Calculations on the reaction O-H* + MoO2Cl2 → O-MoO2Cl* + HCl at a full inhibitor layer of butanethiol (bound by BuSH + OH* → C4H9S* + H2O; 5.7 per nm²), less one molecule per cell, on wurtzite CoO(0001) with 5.7 bridging OH per nm² (a model of cobalt's native oxide) (1.40 nm² cell) with rev-vdW-DF2//r2SCAN+rVV10 (remark: not checked against measurements; from a constrained structure, not a true saddle; its electronic state is in doubt; the top may be a constrained point on the way into the layer; this method nearly closes the oxide's gap) yield a transition-state energy (relative to the separated reactants) of -0.27 eV and a shift of the transition-state energy by the inhibitor (inhibited less uninhibited surface, each at its best site) of 1.00 eV.